Calculated properties

Au₂PtMg₃La₃ (P6̄2m, No. 189) by r2SCAN -> width of the energy range where the principal components of Re ε differ in sign 0.00 eV, absorptive part ε2 of the interband dielectric function averaged from 800 to 2500 nm 35
C3H5NO2SZn (P212121) by r2SCAN+rVV10 -> calculated minimum direct energy gap 4.66 eV
Sn₄Ga₄In₃ (Amm2, No. 38) by r2SCAN -> DOS at the Fermi level (SOC included) 0.44 per eV per atom
Y₆PTe₅ (C2/m, No. 12) by r2SCAN+rVV10 -> average QTAIM atomic volume of Y 17.0 Å³, average QTAIM atomic volume of P 32.4 Å³, average QTAIM atomic volume of Te 40.5 Å³
Pa₂BiRb₃O₉ (P3̄m1, No. 164) by r2SCAN -> calculated electronic band gap 2.19 eV
LiFeVP₂O₁₀H₂ (P1, No. 1) by r2SCAN+U -> effective mass of electrons along the crystallographic b axis 0.92 m_e, effective mass of electrons at an angle of 16° to the crystallographic c axis 34 m_e
CuPd₃Zr₂ (P4mm, No. 99) by r2SCAN -> Cu-site Vzz -1.82 ×10²¹ V/m², (Vxx − Vyy)/Vzz at the Cu site 0.00, Cu quadrupolar coupling constant CQ (absolute value) 9.68 MHz, highest Cu NQR frequency 4.84 MHz
LaMgIn2 (Fm-3m) by r2SCAN -> number of electrons in occupied 5d states per La atom 2.5, band center ε_5d − EF of occupied La states -2.64 eV, number of electrons in occupied 4f states per La atom 0.2, band center ε_4f − EF of occupied La states -0.92 eV, number of electrons in occupied 5s states per In atom 1.3, band center ε_5s − EF of occupied In states -5.54 eV
Sr₂LiGe₃ (Fmmm, No. 69) by r2SCAN -> optical dielectric constant (real part, 633 nm) 13, optical dielectric constant (imaginary part, 633 nm) 11
In₉Au₂Y₃ (Immm, No. 71) by r2SCAN -> calculated band gap with SOC 0.00 eV
YPt2Sn (P63/mmc) by r2SCAN -> Y 4d projected DOS at the Fermi level (states/eV per Y atom) 0.49, Pt 5d projected DOS at the Fermi level (states/eV per Pt atom) 0.19, Sn 5s projected DOS at the Fermi level (states/eV per Sn atom) 0.033, Sn 5p projected DOS at the Fermi level (states/eV per Sn atom) 0.53
Ga₂In₂Ge (P4/mbm, No. 127) by r2SCAN -> number of electrons in occupied 4p states per Ga atom 1.9, band center ε_4p − EF of occupied Ga states -4.15 eV, number of electrons in occupied 4s states per Ge atom 1.5, band center ε_4s − EF of occupied Ge states -7.77 eV, number of electrons in occupied 4p states per Ge atom 2.5, band center ε_4p − EF of occupied Ge states -3.26 eV
PtLa₅Ge₂ (Pbam, No. 55) by r2SCAN -> L* 76, a* 0.00, CIE 1976 b* coordinate 5, chroma in the CIE L*a*b* colour space 5
IrTaLa (P4/nmm, No. 129) by r2SCAN -> D(EF) 0.71 per eV per atom
Th2AmO6 (P-3m1) by HSE06 -> calculated electronic band gap 2.20 eV
In₅CuS₈ (C2, No. 5) by r2SCAN -> slope of Eg versus pressure 34.6 meV/GPa, calculated band gap volume deformation potential -1.23 eV, calculated rate of change of the minimum vertical gap with the natural logarithm of volume -1.19 eV, hydrostatic bulk modulus 35.4 GPa [experiment: In5CuS8 (spinel, Fd-3m): pressure slope of the gap = 61 meV/GPa (298 K, indirect gap, optical absorption)]
AgPdSr (Cmcm, No. 63) by r2SCAN -> mean Bader effective charge QB of Sr 1.32 e, mean Bader effective charge QB of Pd -0.94 e, mean Bader effective charge QB of Ag -0.38 e
PdNi₂Sb₆ (P3̄1m, No. 162) by r2SCAN -> interband part of Im ε(ω) at a photon energy of 0.5 eV 38, interband part of Im ε(ω) at a photon energy of 0.75 eV 46, interband part of Im ε(ω) at a photon energy of 1 eV 47, interband part of Im ε(ω) at a photon energy of 1.25 eV 46, interband part of Im ε(ω) at a photon energy of 1.5 eV 44, interband part of Im ε(ω) at a photon energy of 2 eV 37
Ru₃TaSi₂ (P4/mmm, No. 123) by r2SCAN -> ρλ product along the least favorable axis 40.1 ×10⁻¹⁶ Ω m²
InBiTe (Pnma, No. 62) by r2SCAN+rVV10 -> electron effective mass along a 0.13 m_e, effective mass of electrons along the crystallographic b axis 0.53 m_e, electron effective mass along c 0.69 m_e
UHgO₄ (Cmmm, No. 65) by r2SCAN+rVV10 -> effective mass of electrons 7.60 m_e
Ga₂In₂Au₃ (C2/m, No. 12) by r2SCAN -> ρλ product along the least favorable axis 17.2 ×10⁻¹⁶ Ω m²
Ga₄Ir₃NiCa₂ (P4̄m2, No. 115) by r2SCAN -> Ni quadrupolar coupling constant CQ (absolute value) 4.32 MHz, highest Ni NQR frequency 2.16 MHz
Zn₂CuLa₃ (P4/mmm, No. 123) by r2SCAN -> number of electrons in occupied 3d states per Zn atom 9.9, band center ε_3d − EF of occupied Zn states -7.20 eV